CNH* dissociation into NH* and C* on Rh(111) with 4.0 preadsorbed C atoms per nm² (surface cell area 1.01 nm²) was studied in rev-vdW-DF2 (remark: this method missed its lab check on clean surfaces' barriers; the layer rearranges into a higher form than its reference, and a lower one may exist; the barrier may be too high, as the path starts above the reactants' lowest state), where its reverse activation barrier from the separately adsorbed products equals 1.57 eV.

the reaction MoCl5* + B* → MoCl4* + BCl* on Mo(110) precovered with 23.2 B per nm² (1.12 nm² cell) was studied in optB88-vdW//rev-vdW-DF2 (remark: the same calculation in rev-vdW-DF2 missed its lab check on clean surfaces' barriers; an adsorbed state may be short-lived; the barrier may be too low, as DFT didn't follow the whole path; DFT didn't follow the whole path), where its reverse activation barrier from the separately adsorbed products equals 3.20 eV.